{"formula": "Nb2 S2 Se1 Te1", "sg": "No. 156", "case": "neutral S vacancy (VS) (site 1 of 2), 24-atom supercell", "xc": "DFT (PBE)", "remark": "doubtful", "electronic density of states near the Fermi level (within about 0.4 eV) [states/eV per atom]": 0.687}
{"formula": "Ga1 In2 S1 Se2", "sg": "No. 8", "case": "two-dimensional crystal, 2 ML", "xc": "MACE-MPA-0+D3(BJ) (machine-learned potential)", "cleavage energy [J m-2]": 0.3}
{"formula": "In3GaSc2N6", "sg": "Cm", "xc": "AM05", "theoretical bandgap energy [eV]": 1.2}
{"formula": "B2 C1 Se1", "sg": "No. 160", "case": "neutral B vacancy (VB) (3-fold site), 28-site supercell, all Δμ = 0 relative to the elemental phases", "xc": "PET-OMat-S (machine-learned potential)", "energy of formation [eV]": 2.9}
{"formula": "Ge1 Mg2 P6 Si2 Zn1", "sg": "No. 8", "xc": "DFT (PBEsol)", "remark": "doubtful: the average over energy may be far from the value at the Fermi level itself, and can even change the other way", "electronic density of states near the Fermi level (within about 0.4 eV) [states/eV per atom]": 0.247}
{"formula": "2H Cu₃Al martensite", "xc": "DFT (PBE)", "formation enthalpy [eV/atom]": -0.2, "measured": "Cu3Al (phase not stated): formation enthalpy = -16.8 kcal/mol (298 K)"}
{"formula": "Hf2ZrN2", "sg": "R-3m", "xc": "DFT (PBE)", "cell length a [Å]": 3.240, "c-axis lattice parameter [Å]": 23.40}
{"formula": "(010)-oriented Li2 O3 Ti1 surface", "sg": "No. 71", "case": "d_slab = 3.9 Å", "xc": "MACE-MPA-0 (machine-learned potential)", "surface energy [J m-2]": 0.5}
{"formula": "Sb2 Se2 Te1", "sg": "No. 160", "case": "two-dimensional crystal, 2 ML", "xc": "PBE+D3", "remark": "doubtful", "ionisation energy [eV]": 4.6}
{"formula": "(110)-oriented Al1 Co1 Rh1 Ti1 surface", "sg": "No. 99", "case": "d_slab = 8.5 Å", "xc": "DFT (r2SCAN)", "remark": "doubtful", "electronic density of states near the Fermi level (within about 0.2 eV) [states/eV per atom]": 0.308}
{"formula": "Cd1 Ga4 O8 Zn1", "sg": "No. 216", "xc": "DFT (PBEsol)", "compression modulus [GPa]": 179}
{"formula": "Mg1 N2 Ru1", "sg": "No. 160", "case": "neutral H interstitial (Hᵢ), 28-atom supercell", "xc": "DFT (r2SCAN)", "largest displacement of a host atom [Å]": 0.244}
{"formula": "(101̄0)-oriented Hf₂CH surface", "sg": "No. 166", "case": "d_slab = 5.7 Å", "xc": "DFT (LDA)", "electronic density of states near the Fermi level (within about 0.2 eV) [states/eV per atom]": 0.561}
{"formula": "hcp Os", "case": "neutral H interstitial (Hᵢ), 36-atom supercell", "xc": "DFT (r2SCAN)", "electronic density of states near the Fermi level (within about 0.4 eV) [states/eV per atom]": 0.542}
{"formula": "(001)-oriented scheelite-type YAsO₄ surface", "sg": "No. 88", "case": "d_slab = 8.4 Å", "xc": "vdW-DF", "electron affinity χ [eV]": 3.4}
{"formula": "(100)-oriented Hf1 O2 surface", "sg": "No. 137", "case": "d_slab = 9.0 Å", "xc": "DFT (PBE)", "remark": "doubtful", "avg. NN distance r_NN [Å]": 2.071, "shortest interatomic distance [Å]": 2.019}